formula, system, method, remark, result
gas-phase reaction MoHF4 → MoF3 + HF, -, CCSD(T)//PBE0-D3(BJ), not checked against measurements; the products need a change of spin, enthalpy of activation at 298 K (one step) 148.6 kJ/mol
gas-phase reaction Y(iPr-amd)3 + H2O → Y(OH)(iPr-amd)2 + HiPr-amd, "iPr-amd: N,N'-diisopropylacetamidinato", ωB97M(2)//PBE0-D3(BJ), not checked against measurements; the saddle lies below the separated products; the reactants first form a complex; the barrier from the reactants' complex may be much higher, single-step enthalpy of the transition state relative to separated reactants at 298 K -45.6 kJ/mol
gas-phase reaction Ti(OiPr)4 + H2O → Ti(OH)(OiPr)3 + iPrOH, -, r2SCAN-D4//PBE0-D3(BJ), not checked against measurements; the saddle lies below the separated products; the barrier from the reactants' complex may be much higher, single-step enthalpy of the transition state relative to separated reactants at 298 K 3.8 kJ/mol
gas-phase reaction Al(CH3CH(CH3)O)(CH3)2 + Si(OH)(OSiH3)3 → Al(CH3CH(CH3)O)(CH3)(OH) + Si(CH3)(OSiH3)3, second reactant: a molecular model of a lone silanol; surface modeled: silica, r2SCAN-D4//ωB97X-D3(BJ), not checked against measurements, enthalpy barrier at 298 K with respect to the free reactants on the singlet potential energy surface 14.5 kJ/mol
abstraction reaction MoBr4 + H → MoBr3 + HBr in the gas phase, -, PW6B95-D3(BJ)//ωB97X-D3(BJ), the same calculation in ωB97M-V missed its lab check on activation energies, ΔH‡(298 K) from separated reactants on the quartet surface 6.2 kJ/mol
the gas-phase reaction ZrF4 + H2S → ZrF3(SH) + HF, -, r2SCAN-D4//PBE0-D3(BJ), not checked against measurements; the saddle lies below the separated products; the barrier from the reactants' complex may be much higher, single-step enthalpy of the transition state relative to separated reactants at 298 K 39.5 kJ/mol
the gas-phase reaction Al(iPr-amd)(CH3)2 → Al(CH3CH(CH3)NC(CH2)NCH(CH3)CH3)(CH3) + CH4, "iPr-amd: N,N'-diisopropylacetamidinate", CCSD(T)//PBE0-D3(BJ), the same calculation in ωB97M-V missed its lab check on main-group barriers, activation enthalpy at 298 K (one step) 257.0 kJ/mol
the gas-phase reaction HN(CH3)2 + cyclo[CH2SiH2CH2SiH2] → CH3N(CH3)SiH2CH2SiH2CH3, second reactant: a molecular model of a carbosilane ring of two Si; surface modeled: a low-k organosilicate, r2SCAN-D4//ωB97X-D3(BJ), not checked against measurements, enthalpy barrier at 298 K with respect to the free reactants on the singlet potential energy surface 90.8 kJ/mol
gas-phase reaction TeH(iBu) → Te + isobutane, -, CCSD(T)//PBE0-D3(BJ), not checked against measurements; the products need a change of spin, enthalpy of activation at 298 K (one step) 160.2 kJ/mol
gas-phase reaction Zn(C2H5)Cl → ZnHCl + C2H4, -, optB88-vdW//PBE0-D3(BJ), the same calculation in ωB97M-V missed its lab check on main-group barriers, activation enthalpy at 298 K (one step) 210.8 kJ/mol
gas-phase protolysis CoCp(CO)2 + HI → CoI(CO)2 + CpH, -, r2SCAN-D4//ωB97X-D3(BJ), the same calculation in ωB97M-V missed its lab check on activation energies, enthalpy barrier at 298 K with respect to the free reactants on the singlet potential energy surface 77.2 kJ/mol
gas-phase reaction Mg(tBu)2 → MgH(tBu) + Me2C=CH2, -, PBE0-D3(BJ), not checked against measurements, enthalpy of activation at 298 K (one step) 126.2 kJ/mol; entropy of activation at 298 K and 1 bar (one step) 14 J/(mol K)
the gas-phase reaction GaMe2(O2CH) → GaHMe2 + CO2, -, ωB97M(2)//PBE0-D3(BJ), not checked against measurements, enthalpy of activation at 298 K (one step) 154.7 kJ/mol
the gas-phase abstraction Cu(iPr-amd) + Cl → Cu(CH3CH(CH3)NC(CH3)NC(CH3)CH3) + HCl, "iPr-amd: N,N'-diisopropylacetamidinate", PBE0-D3(BJ)//ωB97X-D3(BJ), the same calculation in ωB97M-V missed its lab check on activation energies; the saddle lies below the separated products, activation enthalpy ΔH‡ at 298 K for the doublet pathway from isolated reactants -149.5 kJ/mol
gas-phase reaction TaH(OEt)4 → Ta(OEt)3 + EtOH, -, PBE0-D3(BJ), not checked against measurements; the saddle lies below the separated products, enthalpy of activation at 298 K (one step) 230.5 kJ/mol; entropy of activation at 298 K and 1 bar (one step) 4 J/(mol K)
gas-phase reaction Ga(iPr)3 + H2O → Ga(iPr)2(OH) + C3H8, -, r2SCAN-D4//PBE0-D3(BJ), not checked against measurements; the barrier from the reactants' complex may be much higher, single-step enthalpy of the transition state relative to separated reactants at 298 K 18.6 kJ/mol
gas-phase reaction InI3 + HF → InFI2 + HI, -, r2SCAN-D4//ωB97M-V, not checked against measurements; the saddle lies below the separated products; the barrier from the reactants' complex may be much higher, single-step enthalpy of the transition state relative to separated reactants at 298 K 30.1 kJ/mol
gas-phase reaction Ir(thd)(CO)2 + H2 → IrH(CO)2 + Hthd, "thd: 2,2,6,6-tetramethyl-3,5-heptanedionato", r2SCAN-D4//PBE0-D3(BJ), not checked against measurements; the saddle lies below the separated products; oxidative addition wasn't searched, single-step enthalpy of the transition state relative to separated reactants at 298 K 131.0 kJ/mol
gas-phase reaction WOBr4 + NH3 → WOBr3(NH2) + HBr, -, PBE0-D3(BJ)//ωB97M-V, not checked against measurements; the barrier from the reactants' complex may be much higher, single-step enthalpy of the transition state relative to separated reactants at 298 K 53.0 kJ/mol
gas-phase reaction between SiH3CH3 and OH yielding SiH3CH2 and H2O by abstraction, -, PBE0-D3(BJ)//ωB97X-D3(BJ), the same calculation in ωB97M-V missed its lab check on activation energies, activation enthalpy ΔH‡ at 298 K for the doublet pathway from isolated reactants -9.8 kJ/mol
gas-phase reaction WF5 + SiH4 → WHF4 + SiH3F, -, ωB97M(2)//PBE0-D3(BJ), not checked against measurements, single-step enthalpy of the transition state relative to separated reactants at 298 K 32.7 kJ/mol
gas-phase reaction AlHF2 → AlF + HF, -, ωB97M(2)//PBE0-D3(BJ), the same calculation in ωB97M-V missed its lab check on main-group barriers, activation enthalpy at 298 K (one step) 310.9 kJ/mol
gas-phase reaction SiH3(NsBu2) + NH3 → SiH3(NH2) + HNsBu2, -, PBE0-D3(BJ), not checked against measurements; the barrier from the reactants' complex may be much higher, "single-step enthalpy of the transition state relative to separated reactants at 298 K 103.8 kJ/mol; single-step activation entropy from isolated reactants at T = 298 K, p = 1 bar -176 J/(mol K)"
gas-phase abstraction Pt(CH3)2(cod) + H → Pt(cyclo[CH2CH2CHCHCH2CHCHCH])(CH3)2 + H2, "cod: 1,5-cyclooctadiene", PW6B95-D3(BJ)//ωB97X-D3(BJ), the same calculation in ωB97M-V missed its lab check on activation energies, activation enthalpy ΔH‡ at 298 K for the doublet pathway from isolated reactants 7.3 kJ/mol